DFT results

Pt4Pd3 in Immm, (100) slab, 4.1 Å film by BEEF-vdW => near-Fermi-level density of states (DOS, window half-width ≈ 0.2 eV) 2.605 states/eV per atom
Ga5PAs4 in Imm2 by PBEsol+D3(BJ) => calculated E_gap 0.7 eV [experiment: GaP0.2As0.8 (alloy, F-43m): band gap 1.65 eV (300 K, direct, electroreflectance)]
Zn2SeTe in Cm, (010) slab, 10.4 Å film by HISS => calculated E_gap 3.0 eV [experiment: bulk ZnSe0.5Te0.5 (alloy, F-43m): band gap 2.3 eV]
ScAu2AgGa2 in P-3m1, Hf substituting for Sc, 1 in 6 by HSE06 => near-Fermi-level density of states (DOS, window half-width ≈ 0.4 eV) 0.374 states/eV per atom
KCuSe in P63/mmc, (11-20) slab, 6.2 Å film by r2SCAN => ionization potential (IP) 4.3 eV
CaPd4Al6 in P-6m2, Ni substituting for Pd (9-fold site), 1 in 12 by M06-SX => near-Fermi-level density of states (DOS, window half-width ≈ 0.4 eV) 0.247 states/eV per atom
huntite-type YbAl3B4O12, neutral vacant B site (site 2 of 2), 40-atom cell by r2SCAN (remark: 4f levels left out; 4f moments left out) => calculated largest gap near EF 4.226 eV, calculated energy gap between occupied and unoccupied states 0.780 eV
La5Ag4Al in P4/mmm, (110) slab, 10.6 Å film by LDA => calculated E_gap 0.0 eV
Ti2VSn2S10 in C2/m, two-dimensional crystal, 2 layers by LDA => WF 6.1 eV
W3VS7Se in Pm, neutral S vacancy (site 2 of 7), 24-atom cell, from the pure elements by HSE06+D3(BJ) (remark: doubtful: it includes the strain energy of another functional's geometry) => formation energy E_f 4.1 eV
V7Pt in Im-3m, Cu substituting for Pt, 1 in 4 by PBEsol => ΔE_sub 2.2 eV
anatase-type TaNO, (110) slab, 9.7 Å film by WC (remark: doubtful: it includes the strain energy of another functional's geometry) => surface energy 1.8 J/m²
Hf9TiIn2 in P4/mmm, neutral native In interstitial, 24-atom cell by r2SCAN => near-Fermi-level density of states (DOS, window half-width ≈ 0.4 eV) 0.844 states/eV per atom
AlIn2GaSe2S2 in Cm by LDA (remark: doubtful: it relaxed to a cell whose proportions differ from the given one's by over 8%) => mh* (harmonic average over directions) 0.309 mₑ
MoVC2, (10-10) surface slab, about 10 Å thick, with Si for the outermost C by r2SCAN => WF 4.9 eV
Nb4WC2N3 in P-6m2, neutral Nb antisite on the W site, 40-atom cell by r2SCAN => near-Fermi-level density of states (DOS, window half-width ≈ 0.4 eV) 0.321 states/eV per atom
yttrium(III) selenide (Y2Se3) in C2/m, neutral vacant Y site (site 3 of 3), 30-atom cell, Y-rich by PET-OMat-S (machine-learned potential) => formation energy E_f 7.1 eV
Zn2Ge3O8, (100) surface slab, about 10 Å thick (on the ordered crystal's own axes), with Cd for the outermost Zn by HSE12s => calculated E_gap 3.7 eV
CdSbO2Cl in P21/m, (010) slab, 8.0 Å film by PBEsol => CBM depth below vacuum 3.6 eV
UNi4In in F-43m, Cd substituting for In, 1 in 4 by OFR2 => highest spin magnetic moment among all atomic sites 0.738 μB
Cs2IBr3 in Cm by WC (remark: doubtful) => me* 1.24 mₑ
LaRhGe in I41md, (110) slab, 4.6 Å film by r2SCAN => WF 3.0 eV
Co5Te6 in R-3, (10-11) slab, 16.2 Å film by LDA => near-Fermi-level density of states (DOS, window half-width ≈ 0.2 eV) 0.869 states/eV per atom
Pb3ZrTiSnO9 in Cm by AM05 => calculated E_gap 2.6 eV
SrLa5In6 in Immm, (100) slab, 8.3 Å film by PBEsol => surface energy 0.9 J/m²
monoclinic zinc tungstate, S substituting for O (2-fold site), 1 in 16 by r2SCAN => calculated largest gap near EF 2.761 eV, calculated energy gap between occupied and unoccupied states 2.761 eV
NbWS2Te2 in Cm, sheet, 1 layer by TM (remark: doubtful: it includes the strain energy of another functional's geometry) => formation enthalpy -0.6 eV atom⁻¹
Zr2N2Se in P63/mmc by HSE06 => calculated E_gap 1.1 eV
NaPoSe2 in I41/amd, (110) slab, 8.4 Å film by PBEsol => CBM depth below vacuum 4.0 eV
Zr3C2 in R-3m by LDA => near-Fermi-level density of states (DOS, window half-width ≈ 0.2 eV) 0.432 states/eV per atom
MgRuRhSi in F-43m by LDA => near-Fermi-level density of states (DOS, window half-width ≈ 0.2 eV) 0.310 states/eV per atom, average electron speed at the Fermi level 7.403 10⁵ m/s
ZrTi2Sn2S10 in C2/m, sheet, 1 layer by HSE06+D3(BJ) => me* 0.54 mₑ